First-principles data

gaseous Ti(NEt2), name: (diethylamido)titanium
functional: PBE0-D3(BJ)//ωB97X-D3(BJ)
remark: the doublet is spin-contaminated, so the true gap may differ much; a ground state's spin is unsure
doublet–quartet electronic energy gap (E_D − E_Q): 0.37 eV

gaseous MoCl3(NEtMe)⁻, quartet, anion of: trichloro(ethylmethylamido)molybdenum
functional: ωB97M-V//ωB97X-D3(BJ)
doublet–quartet electronic energy gap (E_D − E_Q): 0.39 eV

gaseous WOF, name: fluorooxotungsten
functional: PBE0-D3(BJ)//ωB97X-D3(BJ)
remark: the doublet is spin-contaminated, so the true gap may differ much
doublet–quartet electronic energy gap (E_D − E_Q): 0.53 eV

gaseous TiCpF⁻, quartet, anion of: (cyclopentadienyl)fluorotitanium
functional: B2GP-PLYP-D3(BJ)//ωB97X-D3(BJ)
remark: the doublet is spin-contaminated, so the true gap may differ much; a ground state's spin is unsure
doublet–quartet electronic energy gap (E_D − E_Q): 0.27 eV

gaseous IrH⁺, quartet, cation of: iridium monohydride
functional: PBE0-D3(BJ)//ωB97X-D3(BJ)
remark: the doublet is spin-contaminated, so the true gap may differ much
doublet–quartet electronic energy gap (E_D − E_Q): 0.44 eV

gaseous Fe(acac)2⁻, quartet, anion of: bis(acetylacetonato)iron
functional: PBE0-D3(BJ)//ωB97X-D3(BJ)
remark: the doublet is spin-contaminated, so the true gap may differ much
doublet–quartet electronic energy gap (E_D − E_Q): 0.49 eV

gaseous B(CO), name: carbonylboron
functional: B2GP-PLYP-D3(BJ)//ωB97X-D3(BJ)
doublet–quartet electronic energy gap (E_D − E_Q): 0.47 eV

gaseous IrClBr2⁺, quartet, cation of: dibromochloroiridium
functional: r2SCAN-D4//ωB97X-D3(BJ)
remark: a ground state's spin is unsure
doublet–quartet electronic energy gap (E_D − E_Q): 0.05 eV